{"formula": "ordered Mg0.5Zn0.5S", "sg": "R3m", "xc": "PBEsol on HSE06 bands+SOC", "remark": "doubtful", "directionally averaged electron mobility at 300 K [cm² V⁻¹ s⁻¹]": 316.5, "basal-plane electron mobility at 300 K [cm² V⁻¹ s⁻¹]": 328.9, "μe,∥c (300 K) [cm² V⁻¹ s⁻¹]": 291.6, "average in-plane electron mobility at 300 K (strain plane) [cm² V⁻¹ s⁻¹]": 328.9, "mobility of electrons along the normal to the strained plane at T = 300 K [cm² V⁻¹ s⁻¹]": 291.6, "μp at 300 K (isotropic average) [cm² V⁻¹ s⁻¹]": 20.92}
{"formula": "ordered Ge0.5Si0.5C", "sg": "P-4m2", "case": "biaxially strained by +2% in the (001) plane", "xc": "PBEsol on HSE06 bands+SOC", "directionally averaged electron mobility at 300 K [cm² V⁻¹ s⁻¹]": 945.0, "mobility of electrons along the normal to the strained plane at T = 300 K [cm² V⁻¹ s⁻¹]": 1337}
{"formula": "AlAs3GaIn", "sg": "P3m1", "case": "-3% strain applied along the [0001] axis", "xc": "PBEsol on HSE06 bands+SOC", "directionally averaged electron mobility at 300 K [cm² V⁻¹ s⁻¹]": 3351, "μe along the stress axis at 300 K [cm² V⁻¹ s⁻¹]": 2056, "average electron mobility perpendicular to the stress at 300 K [cm² V⁻¹ s⁻¹]": 3999}
{"formula": "AlN", "sg": "P42/mnm", "case": "-1.5% uniaxial strain along [110]", "xc": "PBEsol on HSE06 bands+SOC", "directionally averaged electron mobility at 300 K [cm² V⁻¹ s⁻¹]": 1086, "μe along the stress axis at 300 K [cm² V⁻¹ s⁻¹]": 1065, "average electron mobility perpendicular to the stress at 300 K [cm² V⁻¹ s⁻¹]": 1097, "μp at 300 K (isotropic average) [cm² V⁻¹ s⁻¹]": 93.25, "hole mobility along the stress direction at 300 K [cm² V⁻¹ s⁻¹]": 169.7, "mean hole mobility transverse to the applied stress at 300 K [cm² V⁻¹ s⁻¹]": 55.01, "experiment": "unstrained AlN (P63mc): electron mobility 426 cm²/(V s), hole mobility 14 cm²/(V s) (298 K)"}